First-principles data

PBEsol on HSE06 geometries gives the iron interstitial (Fe_i) in 4H-SiC (4H polytype, charge 0, spin 1, about C3v symmetry, nucleus: C with 4 Si at 1.81 to 1.96 Å and 1 Fe at 2.05 Å, 2.05 Å from the atom with the most spin, mean of 3 alike) a ¹³C isotropic hyperfine parameter a_iso of -0.61 MHz, a dipolar ¹³C hyperfine coupling constant T (A∥ = a_iso + 2T) of 2.15 MHz and a spin density integrated over the atom's Voronoi cell of 0.031 electrons.
DD-PBE0 on HSE06 geometries predicts that a carbon-on-oxygen substitution (CO) in ZrHfO4 (space group Pc, no. 7) (polar orthorhombic phase, Hf and Zr in alternate (001) planes, charge +1, spin 1/2, on the O site with 2 Hf and 2 Zr at a mean 2.19 Å, about C1 symmetry, nucleus: C with 1 O at 1.43 Å, 2 Zr at 2.23 to 2.26 Å and 2 Hf at 2.36 to 2.53 Å, part of the defect and with the most spin) (remark: this charge is never the stable one) has a ¹³C isotropic hyperfine parameter a_iso of 51.2 MHz, a dipolar ¹³C hyperfine coupling constant T (A∥ = a_iso + 2T) of 61.8 MHz and a spin density integrated over the atom's Voronoi cell of 0.636 electrons.